Computed values

Formula & Case & Theory & Remark & Mean O 1s binding energy shift in the initial-state approximation, relative to the same atoms without the defect [eV] \\
\hline
amorphous In-Ga-Zn oxide (In:Ga:Zn = 3:2:1) & 13 O atoms (those within 4 Å of the defect) at an O vacancy (charge +2; the missing O was bonded to 1 In and 2 Ga; nearest metals Ga at 1.9 Å, Ga at 2.1 Å, In at 2.1 Å, In at 3.3 Å and Ga at 3.5 Å) & r2SCAN & not checked against measurements; a learned potential made the glass; includes a lasting rearrangement of the glass; without the cell's charged background, about 0.2 eV higher per unit of positive charge & 0.45 \\
amorphous InGaZnO_x (In/Ga/Zn molar ratio 1/4/1) & 11 O atoms (those within 4 Å of the defect) at an O vacancy (charge +2; the missing O was bonded to 2 Ga and 2 Zn; nearest metals Ga at 2.0 Å, Zn at 2.4 Å, Ga at 2.8 Å, Zn at 2.9 Å and Zn at 3.3 Å) & r2SCAN & not checked against measurements; a learned potential made the glass; without the cell's charged background, about 0.2 eV higher per unit of positive charge & 0.12 \\
a-GaZnO (Ga:Zn = 5:1) & 12 non-hydroxyl O atoms (those within 4 Å of the defect) at interstitial H (charge -1; as a hydroxyl; nearest metals Ga at 2.4 Å, Ga at 2.5 Å, Ga at 2.5 Å, Ga at 2.6 Å and Zn at 2.6 Å) & r2SCAN & not checked against measurements; a learned potential made the glass; metals trap two of the electrons; includes a lasting rearrangement of the glass; without the cell's charged background, about 0.2 eV higher per unit of positive charge & 0.06 \\
amorphous InGaZnO_x (In/Ga/Zn molar ratio 2/1/3) & 15 O atoms (those within 4 Å of the defect) at an O vacancy holding one H (charge -1; as H on metal; the missing O was bonded to 2 In and 2 Zn; nearest metals Zn at 1.5 Å, In at 1.7 Å, Zn at 2.1 Å, In at 2.5 Å and In at 3.5 Å) & r2SCAN & not checked against measurements; a learned potential made the glass; it may ionize in a larger cell; metals trap two of the electrons, and in HSE06 such forms are almost never as stable as charge +1; without the cell's charged background, about 0.2 eV higher per unit of positive charge & -0.11 \\
amorphous InGaZnO_x (In/Ga/Zn molar ratio 1/2/1) & 12 O atoms (those within 4 Å of the defect) at an O vacancy holding one H (charge +1; as H on metal; the missing O was bonded to 1 In and 2 Ga; nearest metals Ga at 1.7 Å, In at 2.7 Å, Ga at 2.9 Å, Ga at 3.0 Å and Zn at 3.1 Å) & r2SCAN & not checked against measurements; a learned potential made the glass; without the cell's charged background, about 0.2 eV higher per unit of positive charge & 0.06 \\